Computed values

ωB97X-D3(BJ) run on product complex of the gas-phase reaction Ti(N(CH3)2)4 + cyclo[NHSiH2NHSiH2] → Ti(cyclo[NSiH2NHSiH2])(N(CH3)2)3 + HN(CH3)2, singlet; second reactant: a molecular model of a silazane ring of two Si; surface modeled: silicon nitride finished: H-N bond distance (bond that forms during the reaction) = 1.02 Å, Mayer bond order of the new H–N bond made by the reaction = 0.91
ωB97X-D3(BJ) run on reactant complex of the gas-phase reaction CoCp(CO) + SiH3NHSiH3 → CoH(N(SiH3)2)Cp(CO), triplet; second reactant: a molecular model of an imide bridge; surface modeled: silicon nitride finished: hydrogen–nitrogen distance for the bond that the reaction cleaves = 1.01 Å, Mayer bond order of the reaction's scissile H–N bond = 0.90, Co-H bond distance (bond that forms during the reaction) = 2.71 Å, Mayer bond order of the new Co–H bond made by the reaction = 0.02, Co-N bond distance (bond that forms during the reaction) = 2.38 Å, Mayer bond order of the new Co–N bond made by the reaction = 0.17
ωB97X-D3(BJ) run on the transition state of the gas-phase reaction CoCp(CO) + SiH3NHSiH3 → CoH(N(SiH3)2)Cp(CO), triplet path; second reactant: a molecular model of an imide bridge; surface modeled: silicon nitride finished: length of the H-N bond being cleaved = 1.71 Å, order of the breaking hydrogen-nitrogen bond from Mayer analysis = 0.15, d(Co–H) of the forming bond = 1.47 Å, Mayer bond order of the incipient Co···H bond = 0.69, d(Co–N) of the forming bond = 1.93 Å, Mayer bond order of the incipient Co···N bond = 0.71
ωB97X-D3(BJ) run on pre-reactive complex of MoO2I2 and NH3 in their gas-phase addition to form Mo(NH2O)(OH)I2, singlet finished: hydrogen–nitrogen distance for the bond that the reaction cleaves = 1.02 Å, Mayer bond order of the reaction's scissile H–N bond = 0.95, H-O bond distance (bond that forms during the reaction) = 2.81 Å, Mayer bond order of the new H–O bond made by the reaction = 0.00, N-O bond distance (bond that forms during the reaction) = 2.70 Å, Mayer bond order of the new N–O bond made by the reaction = 0.00
ωB97X-D3(BJ) run on reactant complex of the gas-phase reaction Si(CH3)3(NHSi(CH3)3) + SiH3OH → Si(CH3)3(OSiH3) + Si(CH3)3(NH2), singlet; second reactant: a molecular model of a lone silanol, in its smallest model; surface modeled: silica finished: H-N bond distance (bond that forms during the reaction) = 1.90 Å, Mayer bond order of the new H–N bond made by the reaction = 0.10
ωB97X-D3(BJ) run on gas-phase reaction Hf(CH3O)(MeCp)2(CH3) + cyclo[NHSiH2NHSiH2] → Hf(cyclo[NSiH2NHSiH2])(MeCp)2(CH3) + CH3OH, second reactant: a molecular model of a silazane ring of two Si; surface modeled: silicon nitride (remark: a structure keeps a stray imaginary mode) finished: second reactant's reacting H–N bond length = 1.00 Å, second-reactant Mayer bond order for the H–N bond that undergoes reaction = 0.96
ωB97X-D3(BJ) run on reactant complex of the gas-phase reaction Mo(N(CH3)2)4 + HOSiH2OSiH2OH → Mo(OSiH2OSiH2OH)(N(CH3)2)3 + HN(CH3)2, singlet; second reactant: a molecular model of a pair of neighbouring silanols; surface modeled: silica finished: H-N bond distance (bond that forms during the reaction) = 1.79 Å, Mayer bond order of the new H–N bond made by the reaction = 0.07
ωB97X-D3(BJ) run on the transition state of the gas-phase reaction Si(CH3)3(NHSi(CH3)3) + SiH3NHSiH3 → Si(CH3)3(N(SiH3)2) + Si(CH3)3(NH2), singlet path; second reactant: a molecular model of an imide bridge; surface modeled: silicon nitride finished: d(H–N) of the forming bond = 1.04 Å, Mayer bond order of the incipient H···N bond = 0.84
ωB97X-D3(BJ) run on pre-reactive complex of MoO2Cl2 and NH3 in their gas-phase addition to form Mo(NH2O)(OH)Cl2, singlet finished: hydrogen–nitrogen distance for the bond that the reaction cleaves = 1.02 Å, Mayer bond order of the reaction's scissile H–N bond = 0.96, H-O bond distance (bond that forms during the reaction) = 2.81 Å, Mayer bond order of the new H–O bond made by the reaction = 0.00, N-O bond distance (bond that forms during the reaction) = 2.69 Å, Mayer bond order of the new N–O bond made by the reaction = 0.00
ωB97X-D3(BJ) run on pre-reaction adduct for gas-phase formation of HCl and Si(OSiH3)3(NHC6H5) from C6H5NH2 and SiCl(OSiH3)3, singlet; second reactant: a molecular model of a chloride; surface modeled: silica finished: hydrogen–nitrogen distance for the bond that the reaction cleaves = 1.01 Å, Mayer bond order of the reaction's scissile H–N bond = 0.96, silicon–chlorine distance for the bond that the reaction cleaves = 2.05 Å, Mayer bond order of the reaction's scissile Si–Cl bond = 1.14, H-Cl bond distance (bond that forms during the reaction) = 2.73 Å, Mayer bond order of the new H–Cl bond made by the reaction = 0.03
ωB97X-D3(BJ) run on transition state of the gas-phase reaction CoCp(CO) + cyclo[NHSiH2NHSiH2] → CoH(cyclo[NSiH2NHSiH2])Cp(CO), triplet path; second reactant: a molecular model of a silazane ring of two Si; surface modeled: silicon nitride finished: length of the H-N bond being cleaved = 1.72 Å, order of the breaking hydrogen-nitrogen bond from Mayer analysis = 0.15, d(Co–H) of the forming bond = 1.46 Å, Mayer bond order of the incipient Co···H bond = 0.71, d(Co–N) of the forming bond = 1.88 Å, Mayer bond order of the incipient Co···N bond = 0.80
ωB97X-D3(BJ) run on reactant complex of the gas-phase reaction CoCp(CO) + Si(NH2)(OSiH3)3 → CoH(NHSi(OSiH3)3)Cp(CO), triplet; second reactant: a molecular model of an amino group on oxide; surface modeled: silicon oxynitride finished: hydrogen–nitrogen distance for the bond that the reaction cleaves = 1.01 Å, Mayer bond order of the reaction's scissile H–N bond = 0.91, Co-H bond distance (bond that forms during the reaction) = 2.66 Å, Mayer bond order of the new Co–H bond made by the reaction = 0.02, Co-N bond distance (bond that forms during the reaction) = 2.21 Å, Mayer bond order of the new Co–N bond made by the reaction = 0.31
ωB97X-D3(BJ) run on transition state of the gas-phase silylation Ir(Me-amd)(CO)2 + SiH4 → Ir(SiH3)(CO)2 + HMe-amd, singlet path, step 1 of 2; HMe-amd: N,N'-dimethylacetamidine, Me-amd: N,N'-dimethylacetamidinate finished: H-N bond distance (bond that forms during the reaction) = 2.53 Å, Mayer bond order of the new H–N bond made by the reaction = 0.00
ωB97X-D3(BJ) run on pre-reactive complex of WO2Cl2 and NH3 in their gas-phase addition to form WO(NH2)(OH)Cl2, singlet finished: hydrogen–nitrogen distance for the bond that the reaction cleaves = 1.02 Å, Mayer bond order of the reaction's scissile H–N bond = 0.96, W-N bond distance (bond that forms during the reaction) = 2.27 Å, Mayer bond order of the new W–N bond made by the reaction = 0.45, H-O bond distance (bond that forms during the reaction) = 2.80 Å, Mayer bond order of the new H–O bond made by the reaction = 0.00
ωB97X-D3(BJ) run on the gas-phase reaction H2O + Si(NH2)4 → NH3 + Si(OH)(NH2)3, second reactant: a molecular model of an amino group; surface modeled: silicon nitride finished: length of the new hydrogen–nitrogen bond in the first reaction product = 1.01 Å, Mayer bond index for the H-N bond formed in the first product = 1.00, length of the newly formed Si–O bond in the second product = 1.65 Å, Mayer bond order of the new Si-O bond in the second product = 1.21, Hirshfeld (stockholder) charge on the second product's Si atom = 0.48 e
ωB97X-D3(BJ) run on reactant complex of the gas-phase reaction Zr(N(CH3)2)4 + cyclo[NHSiH2NHSiH2] → Zr(cyclo[NSiH2NHSiH2])(N(CH3)2)3 + HN(CH3)2, singlet; second reactant: a molecular model of a silazane ring of two Si; surface modeled: silicon nitride finished: H-N bond distance (bond that forms during the reaction) = 2.72 Å, Mayer bond order of the new H–N bond made by the reaction = 0.00
ωB97X-D3(BJ) run on the gas-phase reaction Al(CH3CH(CH3)O)(CH3)2 + cyclo[NHSiH2NHSiH2] → Al(cyclo[NSiH2NHSiH2])(CH3CH(CH3)O)(CH3) + CH4, second reactant: a molecular model of a silazane ring of two Si; surface modeled: silicon nitride (remark: a structure keeps a stray imaginary mode) finished: second reactant's reacting H–N bond length = 1.00 Å, second-reactant Mayer bond order for the H–N bond that undergoes reaction = 0.96
ωB97X-D3(BJ) run on the product complex of the gas-phase reaction Hf(N(CH3)2)3Cp + C6H5OH → Hf(OC6H5)(N(CH3)2)2Cp + HN(CH3)2, singlet; second reactant: a molecular model of a phenolic hydroxyl; surface modeled: an oxidised carbon mask, or a resist finished: H-N bond distance (bond that forms during the reaction) = 1.02 Å, Mayer bond order of the new H–N bond made by the reaction = 0.93
ωB97X-D3(BJ) run on gas-phase reaction Mo(cyclo[CH2CHCHCHCHCHCH])(CO)2 + cyclo[NHSiH2NHSiH2] → MoH(cyclo[CH2CHCHCHCHCHCH])(cyclo[NSiH2NHSiH2])(CO)2, second reactant: a molecular model of a silazane ring of two Si; surface modeled: silicon nitride (remark: a structure keeps a stray imaginary mode) finished: second reactant's reacting H–N bond length = 1.00 Å, second-reactant Mayer bond order for the H–N bond that undergoes reaction = 0.96
ωB97X-D3(BJ) run on the gas-phase reaction Hf(N(CH3)2)3Cp + cyclo[NHSiH2NHSiH2] → Hf(cyclo[NSiH2NHSiH2])(N(CH3)2)3 + CpH, second reactant: a molecular model of a silazane ring of two Si; surface modeled: silicon nitride (remark: a structure keeps a stray imaginary mode) finished: second reactant's reacting H–N bond length = 1.00 Å, second-reactant Mayer bond order for the H–N bond that undergoes reaction = 0.96
ωB97X-D3(BJ) run on the gas-phase reaction Hf(MeCp)2(CH3)2 + cyclo[NHSiH2NHSiH2] → Hf(cyclo[NSiH2NHSiH2])(MeCp)2(CH3) + CH4, second reactant: a molecular model of a silazane ring of two Si; surface modeled: silicon nitride (remark: a structure keeps a stray imaginary mode) finished: second reactant's reacting H–N bond length = 1.00 Å, second-reactant Mayer bond order for the H–N bond that undergoes reaction = 0.96
ωB97X-D3(BJ) run on the gas-phase addition MoO2Br2 + N2H4 → MoO(NH2NH)(OH)Br2 finished: interatomic distance of the former H–N bond in the product = 4.06 Å, Mayer bond order of the broken H-N bond in the product = 0.00, Mo-N distance in the product (new bond) = 1.96 Å, Mayer bond order of the product's new molybdenum–nitrogen bond = 1.53, H-O distance in the product (new bond) = 0.97 Å, Mayer bond order of the product's new hydrogen–oxygen bond = 0.93
ωB97X-D3(BJ) run on pre-reactive complex of VOCl3 and N2H4 in their gas-phase addition to form V(NH2NH)(OH)Cl3, singlet finished: hydrogen–nitrogen distance for the bond that the reaction cleaves = 1.02 Å, Mayer bond order of the reaction's scissile H–N bond = 0.98, V-N bond distance (bond that forms during the reaction) = 2.18 Å, Mayer bond order of the new V–N bond made by the reaction = 0.60, H-O bond distance (bond that forms during the reaction) = 2.67 Å, Mayer bond order of the new H–O bond made by the reaction = 0.00
ωB97X-D3(BJ) run on transition state of the gas-phase silylation Mo((CH3)3CN)2(N(CH3)2)2 + SiH4 → Mo((CH3)3CN)2(N(CH3)2)(SiH3) + HN(CH3)2, singlet path finished: d(H–N) of the forming bond = 1.14 Å, Mayer bond order of the incipient H···N bond = 0.58